Simulation summary

Formula & Symmetry & Functional & net spin moment [μB/atom] \\
\hline
MgNiF₄ & No. 65 & r²SCAN+U & 0.00 \\
Rb₂U₃TaO₁₂ & No. 12 & r²SCAN+U & 0.00 \\